Simulation summary

- NiAl [Pm-3m], adsorbed atomic O on the (110) surface, unreconstructed, with the step along [1-11], on the vicinal (5 4 -1) surface with terraces 10.5 Å wide, one O per 9.9 Å of step, with O in the terrace's middle, bonded to 2 Al of the terrace and 1 Ni of the terrace: r2SCAN+rVV10 on rescaled PBEsol geometries (remark: not checked against measurements) energy relative to the most stable terrace site 0.03 eV
- Al [Fm-3m], adsorbed atomic Cl on the (111) surface, unreconstructed, with the B step (close-packed, with a triangular microfacet), on the vicinal (332) surface with terraces 13.1 Å wide, one Cl per 8.5 Å of step, with Cl at the step, bonded to 1 Al of the step's edge: r2SCAN+rVV10 on rescaled PBEsol geometries (remark: not checked against measurements) energy relative to the most stable terrace site -0.39 eV